Simulation summary

Calculations on AuGe2 (Pnnm) with r²SCAN yield an interband ε2 (3 eV) of 23 and an interband ε2 (5 eV) of 4.8.
With r²SCAN, we obtain for V3AlH3 (#223) an interband ε2 (0.5 eV) of 31, an interband ε2 (0.75 eV) of 25, an interband ε2 (1 eV) of 28, an interband ε2 (1.25 eV) of 29, an interband ε2 (1.5 eV) of 28 and an interband ε2 (2 eV) of 35.
Calculations on titanium diphosphide (TiP2) (#62) with r²SCAN yield an interband ε2 (3 eV) of 25 and an interband ε2 (5 eV) of 18.
Calculations on Hf6PtAl2 (P-62m) with r²SCAN yield an interband ε2 (0.5 eV) of 50, an interband ε2 (0.75 eV) of 29, an interband ε2 (1 eV) of 21, an interband ε2 (1.25 eV) of 18, an interband ε2 (1.5 eV) of 19 and an interband ε2 (2 eV) of 19.
With r²SCAN, we obtain for Ta2Pd9Ag (P4/mmm) an interband ε2 (0.5 eV) of 13, an interband ε2 (0.75 eV) of 12, an interband ε2 (1 eV) of 27, an interband ε2 (1.25 eV) of 39, an interband ε2 (1.5 eV) of 36 and an interband ε2 (2 eV) of 41.
Calculations on BaN2F (#59) with r²SCAN yield an interband ε2 (0.5 eV) of 17, an interband ε2 (0.75 eV) of 14, an interband ε2 (1 eV) of 7.3, an interband ε2 (1.25 eV) of 2.7, an interband ε2 (1.5 eV) of 1.4 and an interband ε2 (2 eV) of 0.01.
Calculations on MoRh2Pd (#59) with r²SCAN yield an interband ε2 (3 eV) of 32 and an interband ε2 (5 eV) of 7.9.
Calculations on MgRh2Si (#123) with r²SCAN yield an interband ε2 (0.5 eV) of 19, an interband ε2 (0.75 eV) of 17, an interband ε2 (1 eV) of 19, an interband ε2 (1.25 eV) of 25, an interband ε2 (1.5 eV) of 21 and an interband ε2 (2 eV) of 16.
Calculations on Ca4AgAuN2 (#38) with r²SCAN yield an interband ε2 (3 eV) of 7.1 and an interband ε2 (5 eV) of 4.0.
With r²SCAN, we obtain for Hf4GeP (#124) an interband ε2 (3 eV) of 14 and an interband ε2 (5 eV) of 10.
Calculations on ordered Ba0.5Sr0.5Au (#123) with r²SCAN yield an interband ε2 (3 eV) of 5.1 and an interband ε2 (5 eV) of 5.6.
Calculations on Zr2SbS (#160) with r²SCAN yield an interband ε2 (0.5 eV) of 25, an interband ε2 (0.75 eV) of 20, an interband ε2 (1 eV) of 25, an interband ε2 (1.25 eV) of 24, an interband ε2 (1.5 eV) of 23 and an interband ε2 (2 eV) of 22.
Calculations on ScPt2Ga (#139) with r²SCAN yield an interband ε2 (3 eV) of 15 and an interband ε2 (5 eV) of 10.
With r²SCAN, we obtain for Ca2PdAu6 (#164) an interband ε2 (0.5 eV) of 94, an interband ε2 (0.75 eV) of 68, an interband ε2 (1 eV) of 33, an interband ε2 (1.25 eV) of 22, an interband ε2 (1.5 eV) of 24 and an interband ε2 (2 eV) of 16.
With r²SCAN, we obtain for La4Ni3Rh (#25) an interband ε2 (0.5 eV) of 45, an interband ε2 (0.75 eV) of 29, an interband ε2 (1 eV) of 26, an interband ε2 (1.25 eV) of 26, an interband ε2 (1.5 eV) of 26 and an interband ε2 (2 eV) of 24.
With r²SCAN, we obtain for TiCuAuGa (#216) an interband ε2 (3 eV) of 12 and an interband ε2 (5 eV) of 11.